{"formula": "SnCu₂MgS₄", "sg": "I-4, tetragonal", "case": "uniaxial strain ε = -0.75% along [001]", "xc": "PBE+D3(BJ)", "hole effective mass (harmonic mean over directions) [m0]": 0.338}
{"formula": "ordered Hf₀.₅Ti₀.₅O₂", "sg": "P2₁, monoclinic", "case": "uniaxial strain ε = -0.5% along [100]", "xc": "DFT-PBE", "remark": "doubtful", "hole effective mass (harmonic mean over directions) [m0]": 3.545}
{"formula": "HgPb₄SeTe₄", "sg": "R3m, rhombohedral", "xc": "rev-vdW-DF2", "hole effective mass (harmonic mean over directions) [m0]": 0.853}
{"formula": "SnGeSi₂O₈", "sg": "P2/m, monoclinic", "case": "+1.5% biaxial strain parallel to (001), zero out-of-plane strain", "xc": "DFT-PBEsol", "hole effective mass (harmonic mean over directions) [m0]": 1.344, "E(ε) − E(0) [meV atom⁻¹]": 7.361, "mean in-plane normal stress in the tension-positive convention [GPa]": 8.615}